DFT results

With DFT-r2SCAN, we obtain for As1 Co1 S1 (Pmn21) a lattice constant a of 3.466 angstrom, a lattice constant b of 4.585 angstrom, a c of 5.547 angstrom, a D_calc of 6.250 g/cc, a mean nearest-neighbour (NN) spacing of 2.269 angstrom and a minimum distance between any two atoms of 2.246 angstrom. When As1 Co1 S1 (cobaltite, Pca21) is measured, the density is 6.3 g/cm³ (given as specific gravity).

Calculations on As replacing S in Ag1 Al2 Li1 S4 (I-4) (site fraction 1/16) with DFT-HSE06 yield a lattice constant a of 5.680 angstrom, a c of 10.34 angstrom, a ⟨d⟩ from the doped site to its 4 NNs of 2.506 angstrom and a change in average atomic volume of 1.210 %.

With DFT-r2SCAN, we obtain for Ca1 Ni2 O5 (Cmcm) (remark: not the ground state) a lattice constant a of 3.769 angstrom, a lattice constant b of 11.91 angstrom and a c of 10.45 angstrom.

With r2SCAN+D3(BJ), we obtain for Hf2Zr2TaSe10 (P-3m1) a lattice constant a of 3.715 angstrom and a c of 30.96 angstrom.

With DFT-r2SCAN, we obtain for C1 Fe2 Si2 Y2 (C2/m) a lattice constant a of 10.53 angstrom, a lattice constant b of 3.914 angstrom and a c of 6.732 angstrom.

With DFT-r2SCAN, we obtain for Ba2 Cd1 H6 (I4/mmm) a lattice constant a of 4.231 angstrom and a c of 14.95 angstrom.

Calculations on Ga12 Pd1 Y4 (Im-3m) with DFT-r2SCAN yield a lattice constant a of 8.581 angstrom.

Calculations on Ga substituting for Zn in LiZnCl3 (Cmc21) (1 in 6) with r2SCAN+D3(BJ) yield a lattice constant a of 3.664 angstrom, a lattice constant b of 19.04 angstrom, a c of 6.159 angstrom, a ⟨d⟩ from the doped site to its 4 NNs of 2.421 angstrom and a change in average atomic volume of 0.638 %.

With DFT-PBEsol, we obtain for vanadium replacing Mo in D019 MoCo3 (site fraction 1/6) a lattice constant a of 5.019 angstrom, a c of 4.018 angstrom, a ⟨d⟩ from the doped site to its 12 NNs of 2.491 angstrom and a change in average atomic volume of -0.921 %.

Calculations on P substituting for N in Ba3ZnN2O (P4/mmm) (1 in 8) with DFT-HSE06 yield a lattice constant a of 4.132 angstrom, a c of 9.430 angstrom, a mean dopant–nearest-neighbour distance of 2.125 angstrom and a change in average atomic volume of 4.290 %.

Calculations on Au1 In1 Pd2 Sn2 (P-3m1) with DFT-r2SCAN yield a lattice constant a of 4.548 angstrom, a c of 6.764 angstrom, a D_calc of 10.45 g/cc, a mean nearest-neighbour (NN) spacing of 2.797 angstrom and a minimum distance between any two atoms of 2.731 angstrom.

With r2SCAN+D3(BJ), we obtain for S replacing Se (site 1 of 3) in monoclinic As2Se3 (site fraction 1/24) a lattice constant a of 4.343 angstrom, a lattice constant b of 9.971 angstrom, a c of 12.77 angstrom, a ⟨d⟩ from the doped site to its 2 NNs of 2.264 angstrom and a change in average atomic volume of -0.465 %.

Calculations on Ga replacing Sn (next to 6 Nb and 6 Sn) in C1 Nb1 Sn1 Ti1 (P-6m2) (site fraction 1/8) with DFT-r2SCAN yield a lattice constant a of 3.161 angstrom, a c of 13.96 angstrom, a ⟨d⟩ from the doped site to its 12 NNs of 3.048 angstrom and a change in average atomic volume of -1.270 %.

With r2SCAN+rVV10, we obtain for S substituting for Te (site 2 of 5) in WMo3Se3Te5 (P1) (1 in 10) a lattice constant a of 3.423 angstrom, a lattice constant b of 5.930 angstrom, a c of 14.27 angstrom, a ⟨d⟩ from the doped site to its 3 NNs of 2.415 angstrom and a change in average atomic volume of -1.494 %.

With DFT-HSE06, we obtain for Be1 Se4 Zn3 (I-42m) a lattice constant a of 5.558 angstrom, a c of 11.09 angstrom, a D_calc of 5.051 g/cc, a mean nearest-neighbour (NN) spacing of 2.328 angstrom and a minimum distance between any two atoms of 2.248 angstrom.

Calculations on tetragonal Pt2Si with DFT-r2SCAN yield a lattice constant a of 3.942 angstrom and a c of 5.964 angstrom. Measurements on Pt2Si (I4/mmm) find a = 3.93, c = 5.91 Å (tetragonal).